compound & symmetry & theory & calculated band gap [eV] \\
\hline
Li8Te3S & I4/mmm & r²SCAN & 2.94 \\
rhombohedral SrLaAlGeO$_{6}$ & R3, rhombohedral & DD-r2SCANH with spin-orbit coupling & 6.49 \\
K3PO4 & P213 & HSE06 & 5.96 \\
tetragonal La$_{2}$BiInO$_{7}$ & P4$_{1}$22, tetragonal & HSEsol & 2.12 \\
orthorhombic sodium triborate & Pna2$_{1}$, orthorhombic & HSE06 & 8.06 \\
monoclinic Al$_{2}$Ge$_{5}$O$_{13}$ & C2/c, monoclinic & HSE06 & 4.90 \\
tetragonal KPb$_{7}$Mo$_{8}$O$_{32}$ & P$\bar{4}$, tetragonal & HSE06 & 0.00 \\
hexagonal magnesium monosulfide & P6$_{3}$/mmc, hexagonal & HSE06 & 3.19 \\